{"compound": "CuAu-ordered Ga2AsP", "space_group": "P-4m2", "method": "PBE", "ΔE_mix vs. F-43m GaP and F-43m GaAs [meV per atom]": 8.122}